Simulation summary

O interstitial near the m-HfO2(001)/a-SiO2 interface, 2.1 Å into the monoclinic HfO2 from interface 1, bonded to 1 O at charge +2, bonded to 1 Hf + 2 Si at charge -2 / TASK (remark: one site in one model; includes a wider rearrangement of the stack; the defect moves or rebonds away from this site; not converged with the cell's size; the same calculation in HSE06 missed its lab check) / CTL (0/-2) relative to the m-HfO2 VBM 2.02 eV